Calculated properties

* orthorhombic Al1 Cs1 Te2 (space group #71): MACE-MPA-0 (machine-learned potential) (remark: without LO-TO splitting) highest-frequency Γ mode without LO–TO splitting 319 cm-1
* monoclinic S5 Se1 Ti1 Zr2 (space group #8), -2.25% biaxial strain in the (001) plane: HSE06+D3(BJ) computed minimum direct band gap 1.259 eV, median photon energy hν for optical transitions 4.034 eV
* orthorhombic B6 Nb5 (space group #65), -1.6% biaxial strain in the (100) plane: r²SCAN volume per atom 10.5 Å³/atom
* Pt5Cu (space group Cmmm): GGA-PBEsol formation energy -0.07 eV atom⁻¹
* monoclinic Mo1 S4 Te2 W2 (space group #8), +2% uniaxial strain along [010]: rev-vdW-DF2 directionally averaged hole effective mass (harmonic mean) 0.846 m₀, strain energy per atom 4.204 meV atom⁻¹, σ_uniaxial (tensile > 0) 3.314 GPa
* rhombohedral As1 Cl3 (space group #148), at 1.5 GPa: r²SCAN-L computed VBM–CBM gap 3.83 eV
* NiAu2 (space group Cmmm), Cmmm order: GGA-PBEsol (remark: doubtful: it relaxed to a cell whose proportions differ from the given one's by over 8%) reflectivity at 589 nm 60.54 %, n at 589 nm 2.733, extinction coefficient at 589 nm 3.710, n at 193 nm 1.507, extinction coefficient at 193 nm 1.598
* rhombohedral Al2 Co2 Ti1 (space group #160), -2% uniaxial strain along [0001]: GGA-PBEsol mean transverse normal strain 0.777 %
* Fe4CoNi15 (space group P4/mmm), -2% uniaxial strain along [110]: GGA-PBEsol volume per atom 10.5 Å³/atom
* HfSe2 (space group Pnma): r²SCAN+D3(BJ) B0 90 GPa
* In4BSb5 (space group R-3m): HSE06 formation energy 0.29 eV atom⁻¹
* monoclinic Mn1 Ru1 Si1 (space group #8): GGA-PBEsol volume per atom 11.8 Å³/atom
* monoclinic Ge2 O12 Y5 (space group #12): GGA-PBEsol density of electronic states g(E) within roughly 0.4 eV on either side of the Fermi level 0.649 states/eV per atom
* orthorhombic In3 Sc1 Zr2 (space group #65), -1.2% biaxial strain in the (010) plane: r²SCAN density of electronic states g(E) within roughly 0.2 eV on either side of the Fermi level 0.731 states/eV per atom, strain energy per atom 3.294 meV atom⁻¹, avg. in-plane stress (+ = tension) -1.942 GPa
* rhombohedral Mg7 S5 Se2 (space group #166), -1.6% biaxial strain in the (0001) plane: MACE-MPA-0 (machine-learned potential) strain energy per atom 4.797 meV atom⁻¹, avg. in-plane stress (+ = tension) -2.667 GPa
* In2Al3NSb4 (space group R3m): SOGGA density of electronic states g(E) within roughly 0.2 eV on either side of the Fermi level 0.209 states/eV per atom
* cubic Ba2 Mg1 S6 U1 (space group #225): SevenNet-l3i5 (machine-learned potential) longitudinal sound velocity vl (polycrystalline) 4.455 km s⁻¹, shear sound speed (polycrystalline) 2.230 km s⁻¹, Debye temperature (elastic) 251.7 K
* monoclinic Co3 Cr2 Mn1 (space group #12): r²SCAN+rVV10 density of electronic states g(E) within roughly 0.2 eV on either side of the Fermi level 0.890 states/eV per atom
* Ti5Cd2 (space group C2/m), on the lattice of Ti5In2: GGA-PBEsol computed VBM–CBM gap 0.00 eV
* orthorhombic B1 V1 (space group #62), on the lattice of MnB: AM05 computed VBM–CBM gap 0.00 eV [experimental value: unstrained B1 V1 (Cmcm): band gap 0 eV (metallic, no gap)]
* monoclinic Mo3 S7 Te1 Zr1 (space group #6): r²SCAN+D3(BJ) density ρ 5.121 g/cm3, mean nearest-neighbour distance 2.451 Å, lattice parameter a 5.754 Å, unit-cell parameter b 3.304 Å, cell length c 12.47 Å, conventional unit-cell parameter β 90.43 degrees
* monoclinic Au4 K4 Si1 Sn1 (space group #5): GGA-PBEsol computed VBM–CBM gap 0.00 eV
* tetragonal O8 Si2 Sn1 Zr1 (space group #82), -3% biaxial strain in the (001) plane: r²SCAN median photon energy hν for optical transitions 10.78 eV, strain energy per atom 28.29 meV atom⁻¹, avg. in-plane stress (+ = tension) -15.33 GPa
* triclinic CH3F2NOS (space group #2), +2% biaxial strain in the (100) plane: rVV10 strain energy per atom 0.508 meV atom⁻¹, avg. in-plane stress (+ = tension) 0.343 GPa
* tetragonal Co3 Nb2 Ru1 Si4 (space group #115), at 15 GPa: LDA (VWN) density of electronic states g(E) within roughly 0.2 eV on either side of the Fermi level 0.435 states/eV per atom
* half-Heusler YNiBi (space group F-43m), -2% biaxial strain in the (001) plane: PET-OMat-S+D3(BJ) (machine-learned potential) frequency of the lowest Γ-point optical mode (negative values denote imaginary frequencies) 150.5 cm-1
* orthorhombic Hf3 Ir6 Ti1 Y2 (space group #71): r²SCAN formation energy -0.88 eV atom⁻¹
* cubic Co1 Ru7 (space group #225): HSE06 volume per atom 12.9 Å³/atom
* monoclinic Al2 C2 Ta1 (space group #15): GGA-PBEsol volume per atom 11.6 Å³/atom
* rhombohedral Ge1 O3 Zn1 (space group #155): r²SCAN density ρ 6.324 g/cm3, mean nearest-neighbour distance 1.920 Å, lattice parameter a 5.043 Å, cell length c 13.31 Å, mean bond length between the Ge site and its 6 nearest neighbours 1.917 Å
* tetragonal Fe4 V3 (space group #139): MACE-MPA-0 (machine-learned potential) B0 173 GPa
* TiPt3S3Te4Se (space group Cm), +2.4% biaxial strain in the (100) plane: HSE06+D3(BJ) density of electronic states g(E) within roughly 0.4 eV on either side of the Fermi level 0.189 states/eV per atom